O atom occupying a grain-boundary interstice in hcp Ru, asymmetric 22° boundary, (10 -9 -1 7)/(5 -11 6 7), ML-potential energy ranking 1 of 136 (1 = lowest energy), solute loading 0.84 atoms per nm² / PBEsol + Landauer transport (remark: the same calculation in r2SCAN missed its lab check on pure metals' clean boundaries) / added area-specific resistance vs. the undoped boundary: 0.040 fΩ m² / areal resistance: 0.708 fΩ m² / electron reflection coefficient R (mean), (10 -9 -1 7) side incidence: 52.2 % / electron reflection coefficient R (mean), (5 -11 6 7) side incidence: 53.4 % / Landauer–Büttiker conductance per unit area: 0.7460 ×10¹⁵ S/m²
intergranular Si in bcc Mo (Σ19 (116)[1-10] symmetric tilt boundary), substitutional (Mo replaced), solute loading 1.63 atoms per nm² / PBEsol + Landauer transport (remark: the same calculation in r2SCAN missed its lab check on pure metals' clean boundaries; may not be converged) / added area-specific resistance vs. the undoped boundary: 0.040 fΩ m² / areal resistance: 0.860 fΩ m² / mean electron reflection probability: 52.2 % / Landauer–Büttiker conductance per unit area: 0.6074 ×10¹⁵ S/m²
Mo at the Σ11 (113)[1-10] symmetric tilt grain boundary in fcc Ir, substituting for Ir, 1.17 solute atoms per nm² / PBEsol + Landauer transport (remark: the same calculation in r2SCAN missed its lab check on pure metals' clean boundaries; the solute hardly binds there; the solute's site lies off the boundary plane; may not be converged) / added area-specific resistance vs. the undoped boundary: 0.057 fΩ m² / areal resistance: 0.335 fΩ m² / mean electron reflection probability: 40.8 % / Landauer–Büttiker conductance per unit area: 1.215 ×10¹⁵ S/m²
C interstitial at the asymmetric Σ75 (3 -4 0)/(2 -11 10) GB (θ = 52.2°) in CsCl-structured RuAl, ML-potential energy ranking 40 of 125 (1 = lowest energy), solute loading 0.75 atoms per nm² / PBEsol + Landauer transport (remark: the same calculation in r2SCAN missed its lab check on pure metals' clean boundaries; the solute changed the boundary's structure) / added area-specific resistance vs. the undoped boundary: 0.217 fΩ m² / areal resistance: 1.50 fΩ m² / electron reflection coefficient R (mean), (3 -4 0) side incidence: 67.1 % / electron reflection coefficient R (mean), (2 -11 10) side incidence: 67.2 % / Landauer–Büttiker conductance per unit area: 0.4485 ×10¹⁵ S/m²
Σ5 (310)[001] symmetric tilt GB in CsCl-type NiAl with Sn on Ni sites, 3.86 solute atoms/nm² / r2SCAN + Landauer transport (remark: this method missed its lab check on pure metals' clean boundaries; the solute changed the boundary's structure; may not be converged) / added area-specific resistance vs. the undoped boundary: 0.349 fΩ m² / areal resistance: 0.924 fΩ m² / mean electron reflection probability: 48.0 % / Landauer–Büttiker conductance per unit area: 0.5200 ×10¹⁵ S/m²
Cu substituting for Al at the (211) twin boundary in θ-CuAl2, 1.36 solute atoms/nm² / r2SCAN + Landauer transport (remark: this method missed its lab check on pure metals' clean boundaries; may include another fault beside the boundary; may not be converged) / added area-specific resistance vs. the undoped boundary: 0.083 fΩ m² / areal resistance: 0.997 fΩ m² / mean electron reflection probability: 48.7 % / Landauer–Büttiker conductance per unit area: 0.4883 ×10¹⁵ S/m²
C at the Σ11 (113)[1-10] symmetric tilt grain boundary in fcc Cu, solute in interstitial positions, 4.72 per nm² of boundary area / LAK + Landauer transport (remark: the same calculation in r2SCAN missed its lab check on pure metals' clean boundaries) / added area-specific resistance vs. the undoped boundary: 0.485 fΩ m² / areal resistance: 0.552 fΩ m² / mean electron reflection probability: 38.4 % / Landauer–Büttiker conductance per unit area: 0.6962 ×10¹⁵ S/m²
S solute at the fcc Rh Σ3 (112)[1-10] STGB, solute in interstitial positions, 5.65 per nm² of boundary area / LAK + Landauer transport (remark: the same calculation in r2SCAN missed its lab check on pure metals' clean boundaries; the solute changed the boundary's structure; the functionals differ widely on the added resistance; may not be converged) / added area-specific resistance vs. the undoped boundary: 0.158 fΩ m² / areal resistance: 0.505 fΩ m² / mean electron reflection probability: 54.1 % / Landauer–Büttiker conductance per unit area: 1.071 ×10¹⁵ S/m²